| Crystal | Space group | System | Method | Remark | Substitutional energy [eV] |
|---|---|---|---|---|---|
| radium calcium antimonide (RaCa2Sb2) | P-3m1 | sulfur on the antimony site, 1 in every 12 substituted | r2SCAN | - | -0.73 |
| La3AlN | R-3m | As substituting for N, 1 in 7 | PBEsol | - | 2.48 |
| La1 P1 S1 | Pnma | germanium on the phosphorus site, 1 in every 8 substituted | PET-OMat-S (machine-learned potential) | - | 0.81 |
| zirconium tin sulfide (Zr4SnS8) | R-3m | tantalum on the zirconium site (site 1 of 2), 1 in every 8 substituted | r2SCAN+SOC | - | 2.42 |
| Ca5Hg3 | Fmmm | Ga substituting for Hg (9-fold site), 1 in 12 | AM05 | doubtful: it includes the strain energy of another functional's geometry | 0.10 |
| Ge4 Si5 Sn3 | Pm | lead on the silicon site (site 3 of 5), 1 in every 10 substituted | PBEsol | - | 0.76 |
| barium lanthanum tantalum oxide (Ba3LaTa2O9) | P-3m1 | niobium on the tantalum site, 1 in every 6 substituted | PBEsol | - | 0.34 |
| Ge3 Si4 Sn3 | Cm | aluminum on the germanium site (next to 1 Ge, 1 Si and 2 Sn), 1 in every 9 substituted | PBEsol | - | 0.41 |
| Ga7AlN6P2 | P3m1 | S substituting for P (next to 1 Al and 3 Ga), 1 in 8 | r2SCAN+SOC | doubtful: it includes the strain energy of another functional's geometry | -0.44 |
| As1 In4 P2 Sb1 | Pmm2 | germanium on the phosphorus site (site 3 of 3), 1 in every 8 substituted | PBEsol | - | 0.97 |
| iridium silicide (Ir2Si) | Pnma | nickel on the silicon site, 1 in every 8 substituted | MS-B86bl | doubtful: it includes the strain energy of another functional's geometry | 1.89 |
| intermetallic Pd6Al5 | C2/m | cadmium on the palladium site (13-fold site), 1 in every 18 substituted | r2SCAN | doubtful: a label or description may not fit the structure that was computed | 0.95 |
| hafnium titanium germanide (HfTi9Ge6) | P312 | carbon on the germanium site, 1 in every 12 substituted | r2SCAN | - | 1.96 |
| intermetallic IrSn | P-3m1 | silicon on the tin site, 1 in every 18 substituted | r2SCAN+rVV10 | - | -0.74 |
| intermetallic Cu17In2 | R-3m | palladium on the copper site (14-fold site), 1 in every 34 substituted | BEEF-vdW | doubtful: it includes the strain energy of another functional's geometry | -0.63 |
| intermetallic Ba3MgAg2 | P4/mmm | copper on the silver site, 1 in every 8 substituted | r2SCAN+SOC | - | 0.71 |
| barium tungsten oxide (Ba2WO5) | Pnma | selenium on the oxygen site (site 3 of 4), 1 in every 20 substituted | HSE06 | doubtful: it includes the strain energy of another functional's geometry | 3.64 |
| aluminum arsenide (AlAs) | P4_2/mnm | germanium on the arsenic site, 1 in every 16 substituted | SOGGA | - | 1.74 |
| epsilon-Fe5Al8 | - | arsenic on the aluminum site (12-fold site), 1 in every 16 substituted | HSE06 | doubtful | 0.48 |
| intermetallic Ti2AgAl3 | R-3m | silicon on the aluminum site, 1 in every 12 substituted | SevenNet-l3i5 (machine-learned potential) | - | -0.09 |
| As1 In3 P1 Sb1 | P-4m2 | germanium on the indium site (next to 2 As and 2 P), 1 in every 12 substituted | HSE06 | doubtful: it includes the strain energy of another functional's geometry | 1.46 |
| intermetallic BaCa2Au2 | Cmc2_1 | lanthanum on the barium site, 1 in every 6 substituted | GAM | doubtful: it includes the strain energy of another functional's geometry | 0.44 |
| strontium orthostannate (Sr2SnO4) | Cmce | zirconium on the strontium site, 1 in every 8 substituted | PET-MAD-S 1.6 (machine-learned potential) | - | 0.75 |
| Al1 As3 Ga5 N3 | P3m1 | tin on the gallium site (site 5 of 5), 1 in every 15 substituted | PBEsol | - | 1.71 |
| Sc2 Se1 Te1 | P6_3/mmc | iodine on the tellurium site, 1 in every 8 substituted | r2SCAN+SOC | doubtful: it includes the strain energy of another functional's geometry | 1.11 |
| intermetallic Au5Sn | R32 | rhenium on the tin site, 1 in every 4 substituted | TM | doubtful | 3.18 |
| Al3 As2 In1 P2 | Cm | oxygen on the phosphorus site (next to 3 Al and 1 In), 1 in every 8 substituted | SOGGA | doubtful: it includes the strain energy of another functional's geometry | -1.82 |
| perovskite yttrium scandate | - | lanthanum on the yttrium site, 1 in every 8 substituted | HSE06 | - | 0.39 |
| gallium aluminum phosphide (GaAlP2) | P3m1 | lead on the aluminum site (site 3 of 4), 1 in every 16 substituted | WC | doubtful: it includes the strain energy of another functional's geometry | 2.57 |
| Ti3S5Te | P3m1 | P substituting for Te, 1 in 4 | r2SCAN+D3(BJ) | - | 0.71 |
| Ba4AgIn | P4/mmm | Cd substituting for Ag, 1 in 4 | r2SCAN+SOC | doubtful: it includes the strain energy of another functional's geometry | -0.36 |
| magnesium zinc tin oxide (MgZn3Sn2O8) | C2/m | nitrogen on the oxygen site (next to 1 Mg, 2 Sn and 1 Zn), 1 in every 16 substituted | PBEsol | - | 4.87 |